{"formula": "HexSH adsorbed on bare θ-TaN(0001), ending in Ta", "case": "coverage 1.12 per nm², intact", "xc": "rev-vdW-DF2", "remark": "the surface is metastable, as it has a lower form; at best metastable, as a reacted form is lower in r2SCAN+rVV10", "shortest interfacial S-Ta bond, adsorbate S to substrate Ta [angstrom]": 2.46}